{"compound": "Ni2Au2CdGe", "space_group": "P-6m2", "method": "r²SCAN", "DOS within ~0.2 eV of EF [states/eV per atom]": 0.574}
{"compound": "CdCuS2", "space_group": "No. 160", "method": "PBEsol", "DOS within ~0.2 eV of EF [states/eV per atom]": 0.530}
{"compound": "CsCl-type CaTl", "method": "r²SCAN", "DOS within ~0.2 eV of EF [states/eV per atom]": 0.448, "Fermi-surface average of vF [10⁵ m/s]": 10.08}
{"compound": "Ti", "space_group": "No. 225", "method": "LDA", "DOS within ~0.2 eV of EF [states/eV per atom]": 1.586, "Fermi-surface average of vF [10⁵ m/s]": 3.771}
{"compound": "N2NbV", "space_group": "No. 156", "method": "revPBE", "DOS within ~0.2 eV of EF [states/eV per atom]": 0.550, "Fermi-surface average of vF [10⁵ m/s]": 2.642}
{"compound": "rock-salt AsSc", "method": "PBE", "DOS within ~0.2 eV of EF [states/eV per atom]": 0.136, "free-carrier plasma energy averaged over all directions [eV]": 2.887, "direction-averaged resistivity scaling figure of merit (ρ0λ) [10⁻¹⁶ Ω m²]": 41.94}
{"compound": "hexagonal close-packed Al", "method": "PBE", "DOS within ~0.2 eV of EF [states/eV per atom]": 0.405, "Fermi-surface average of vF [10⁵ m/s]": 14.94}
{"compound": "GeLi3", "space_group": "No. 225", "system": "lattice fixed to that of In3Ge", "method": "r²SCAN", "remark": "doubtful", "DOS within ~0.2 eV of EF [states/eV per atom]": 0.497}
{"compound": "CoMoS2Se2", "system": "ultrathin sheet", "method": "PBE", "DOS within ~0.2 eV of EF [states/eV per atom]": 0.543, "spin polarisation near the Fermi level [%]": 61.03, "maximum local spin moment [μ_B]": 0.765}
{"compound": "BGaSb2", "space_group": "No. 160", "method": "LDA", "DOS within ~0.2 eV of EF [states/eV per atom]": 0.061}
{"compound": "HfTaS2Te2", "system": "sheet, -0.5% biaxial strain in its plane", "method": "LDA", "DOS within ~0.2 eV of EF [states/eV per atom]": 0.525, "energy difference ΔE with respect to the unstrained lattice [meV per atom]": 0.559, "average in-plane stress σ2D (+ tensile, − compressive) [N/m]": -0.401}
{"compound": "C3Ge2", "space_group": "No. 166", "system": "pressurized to 4.5 GPa", "method": "r²SCAN", "DOS within ~0.2 eV of EF [states/eV per atom]": 0.158}